{"compound": "antiperovskite Ni3PdN", "method": "DFT-r2SCAN", "average partial charge on nickel by Bader partitioning [e]": 0.53, "average partial charge on palladium by Bader partitioning [e]": -0.38, "average partial charge on nitrogen by Bader partitioning [e]": -1.22}
{"compound": "CaAl2Sb2O7", "space_group": "R32, no. 155", "method": "DFT-r2SCAN", "average partial charge on calcium by Bader partitioning [e]": 1.69, "average partial charge on aluminum by Bader partitioning [e]": 2.56, "average partial charge on antimony by Bader partitioning [e]": 1.87, "average partial charge on oxygen by Bader partitioning [e]": -1.51}
{"compound": "Mg-Cu-Ag compound Mg6CuAg", "space_group": "I4/mmm, no. 139", "method": "DFT-r2SCAN", "average partial charge on magnesium by Bader partitioning [e]": 0.77, "average partial charge on copper by Bader partitioning [e]": -2.06, "average partial charge on silver by Bader partitioning [e]": -2.55}
{"compound": "terbium platinum aluminum silicide (Tb2PtAl6Si4)", "space_group": "R-3m, no. 166", "method": "DFT-r2SCAN", "average partial charge on terbium by Bader partitioning [e]": 1.54, "average partial charge on platinum by Bader partitioning [e]": -4.42, "average partial charge on aluminum by Bader partitioning [e]": 1.90, "average partial charge on silicon by Bader partitioning [e]": -2.51}
{"compound": "lutetium tin oxide (Lu5Sn3O)", "space_group": "I4/mcm, no. 140", "method": "DFT-r2SCAN", "average partial charge on lutetium by Bader partitioning [e]": 1.51, "average partial charge on tin by Bader partitioning [e]": -2.03, "average partial charge on oxygen by Bader partitioning [e]": -1.48}
{"compound": "La-Pd-In compound LaPd2In2", "space_group": "I4/mmm, no. 139", "method": "DFT-r2SCAN", "average partial charge on lanthanum by Bader partitioning [e]": 1.63, "average partial charge on palladium by Bader partitioning [e]": -1.04, "average partial charge on indium by Bader partitioning [e]": 0.22}
{"compound": "PbV(PO4)2", "space_group": "C2/m", "method": "r2SCAN+U", "average partial charge on lead by Bader partitioning [e]": 1.59, "average partial charge on vanadium by Bader partitioning [e]": 2.33, "average partial charge on phosphorus by Bader partitioning [e]": 3.88, "average partial charge on oxygen by Bader partitioning [e]": -1.46}
{"compound": "LiYOTe", "space_group": "P4/nmm", "method": "DFT-r2SCAN", "average partial charge on lithium by Bader partitioning [e]": 0.86, "average partial charge on yttrium by Bader partitioning [e]": 2.16, "average partial charge on oxygen by Bader partitioning [e]": -1.44, "average partial charge on tellurium by Bader partitioning [e]": -1.57}